First-principles data

CuSbF<sub>6</sub> in P-31c, substitutional Ag on the Cu site, 1/6 substitution
functional: PBEsol
near-Fermi-level density of states (DOS, window half-width ≈ 0.4 eV): 0.467 states/eV per atom

La<sub>2</sub>TiRh<sub>4</sub>Si<sub>3</sub> in C222, substitutional Zn on the Si site (4-fold site), 1/9 substitution
functional: r2SCAN
near-Fermi-level density of states (DOS, window half-width ≈ 0.4 eV): 0.667 states/eV per atom

Ti3Se in Cmcm, (010) surface, 9.4 Å film
functional: HSE06
work function φ: 3.67 eV

Mn<sub>3</sub>Si in Fm-3m, substitutional Re on the Mn site (next to 4 Mn and 4 Si), 1/24 substitution
functional: PBEsol+DMFT
largest long-lived d-shell local moment in the paramagnetic state: 2.266 μB
largest unscreened (instantaneous) d-shell local moment: 2.726 μB

FeGa<sub>3</sub> in P4<sub>2</sub>/mnm, substitutional Ta on the Ga site (2-fold site), 1/24 substitution
functional: LDA
remark: doubtful: it includes the strain energy of another functional's geometry
energy of substitution: 1.61 eV

AlGa5Te6 in Cm
functional: r²SCAN+rVV10
remark: doubtful
conduction-band effective mass: 0.25 m0

LaAuAsH(11-20) surface in P3m1, film thickness 8.7 Å
functional: r2SCAN
ionization energy: 4.40 eV

ordered ZrSiTe<sub>0.5</sub>Se<sub>0.5</sub> in P4mm
functional: r²SCAN+rVV10
remark: doubtful
near-Fermi-level density of states (DOS, window half-width ≈ 0.4 eV): 0.164 states/eV per atom

Pb5MgTeSe3S2 in I4mm
functional: PBEsol
V/N: 27.4 A^3/atom

Co<sub>2</sub>Hf<sub>3</sub>Ge<sub>4</sub> in C2/m, substitutional Si on the Ge site (3-fold site), 1/16 substitution
functional: HSE06
spin polarization near the Fermi level: 2.46 %
largest single-site spin moment (m<sub>max</sub>): 1.344 μB

stannite Cu<sub>2</sub>CdSnS<sub>4</sub>, substitutional Nb on the Cd site, 1/4 substitution
functional: HSE06
remark: doubtful: it includes the strain energy of another functional's geometry
energy of substitution: 1.18 eV

Ag<sub>4</sub>Al<sub>5</sub> in P-1, substitutional Li on the Ag site (site 1 of 2), 1/16 substitution
functional: r2SCAN
lattice parameter a: 4.949 angstrom
b-axis length: 5.008 angstrom
lattice parameter c: 7.352 angstrom
average distance from the dopant site to its 12 nearest neighbors: 2.831 angstrom
ΔV/V (per-atom volumes): -0.406 %

MgHfSn<sub>2</sub>(10-10) surface in R-3m, film thickness 4.8 Å
functional: HSE06
work function φ: 4.17 eV

O3-CoO<sub>2</sub>, nanosheet, number of layers: 1
functional: r2SCAN
near-Fermi-level density of states (DOS, window half-width ≈ 0.2 eV): 0.640 states/eV per atom
spin polarization near the Fermi level: -99.97 %
largest single-site spin moment (m<sub>max</sub>): 0.710 μB

skutterudite As12CeFe4, N_i^0, 34-atom cell
functional: optPBE-vdW
net spin magnetization integrated over the cell: 0.983 μB
largest single-site spin moment (m<sub>max</sub>): 0.182 μB

Y<sub>2</sub>CuAs<sub>2</sub> in P6<sub>3</sub>/mmc, substitutional Lu on the Y site, 1/12 substitution
functional: r2SCAN
lattice parameter a: 4.096 angstrom
lattice parameter c: 14.36 angstrom
average distance from the dopant site to its 9 nearest neighbors: 2.989 angstrom
ΔV/V (per-atom volumes): -0.542 %

SnPtSe<sub>4</sub> in C2/m
functional: r²SCAN+rVV10
remark: doubtful
harmonic mean of the directional hole effective masses: 0.439 m0

Ruddlesden-Popper Ba2SnO4 in I4/mmm, (100) surface, 8.3 Å film
functional: HSE12
E<sub>vac</sub> − E<sub>CBM</sub>: 1.29 eV

RuCoGaGe in F-43m
functional: HSE03
near-Fermi-level density of states (DOS, window half-width ≈ 0.4 eV): 0.328 states/eV per atom

A15 Cr<sub>3</sub>Rh in Pm-3n, substitutional Cu on the Rh site, 1/8 substitution
functional: PET-OMat-S (machine-learned potential)
energy of substitution: 0.85 eV

SrAuP in P2<sub>1</sub>3, substitutional K on the Sr site, 1/8 substitution
functional: r2SCAN
energy of substitution: 1.70 eV

MgLaPdAg(11-20) surface in R3m, film thickness 9.3 Å
functional: r2SCAN
near-Fermi-level density of states (DOS, window half-width ≈ 0.2 eV): 0.603 states/eV per atom

SrRuSi<sub>3</sub>(100) surface in I4mm, film thickness 6.3 Å
functional: MGGAC
work function φ: 3.64 eV

Hf<sub>10</sub>ZrTiSn<sub>4</sub>Ge<sub>2</sub> in Imm2
functional: SevenNet-0 (machine-learned potential)
frequency of the highest optical mode at Γ in the computed cell: 246.0 cm-1
ΔH<sub>mix</sub> relative to Hf<sub>5</sub>ZrSn<sub>2</sub>Ge (Amm2) and Hf<sub>5</sub>TiSn<sub>2</sub>Ge (Amm2): 4.607 meV per atom

Sr<sub>3</sub>Al<sub>11</sub> in Immm, neutral vacant Al site (5-fold site), Al-rich case, periodic cell with 42 atoms
functional: HSE06
remark: doubtful: it includes the strain energy of another functional's geometry
formation energy: 0.95 eV

Fe<sub>6</sub>Co<sub>4</sub>PtNi in P4mm, substitutional Ir on the Co site (site 1 of 4), x_Ir = 12.5%
functional: PBEsol
near-Fermi-level density of states (DOS, window half-width ≈ 0.4 eV): 0.987 states/eV per atom
spin polarization near the Fermi level: -59.59 %
net spin magnetization integrated over the cell: 48.65 μB
largest single-site spin moment (m<sub>max</sub>): 2.910 μB

ordered GaP<sub>0.4</sub>As<sub>0.4</sub>Sb<sub>0.2</sub>(100) surface in C2, film thickness 8.9 Å
functional: PBEsol
surface energy per unit area: 0.96 J/m^2

CoNi<sub>4</sub>Si<sub>10</sub> in I4/m
functional: SevenNet-l3i5 (machine-learned potential)
formation enthalpy: -0.39 eV per atom

Ti<sub>4</sub>AlGeN<sub>2</sub> in P-6m2
functional: PET-OMat-S (machine-learned potential)
elastic stiffness c44: 116.7 GPa
ν<sub>H</sub>: 0.239
longitudinal wave speed c<sub>L</sub> in a polycrystal: 7.444 km s⁻¹
polycrystalline shear wave velocity: 4.357 km s⁻¹
Debye temperature (elastic): 610.0 K

ordered Hg<sub>0.5</sub>Zn<sub>0.5</sub>O(110) surface in I-42d, film thickness 3.5 Å
functional: HSE06
ionization energy: 7.06 eV

La<sub>3</sub>ScO<sub>6</sub> in R-3
functional: HSE06
mass density: 5.641 g/cm³
mean nearest-neighbor separation: 2.222 angstrom
lattice parameter a: 9.973 angstrom
lattice parameter c: 11.43 angstrom
mean separation ⟨d⟩ between lanthanum and its 6 closest neighbors: 2.429 angstrom

Sc<sub>4</sub>Ru<sub>2</sub>GaSn in R-3m, substitutional Cd on the Ga site, 1/4 substitution
functional: r2SCAN
energy of substitution: 0.88 eV